Computed values

* altaite (PbTe), +0.8% isotropic strain within the (111) plane: HSE06 theoretical smallest direct gap 1.017 eV; vs measured: unstrained PbTe (rocksalt, Fm-3m): smallest direct gap 0.32 eV (300 K, direct)
* SrPbZrTiO<sub>6</sub> [Pmm2, No. 25], uniaxial [001] strain of +3%: GW (G0W0 from PBE) theoretical smallest direct gap 4.377 eV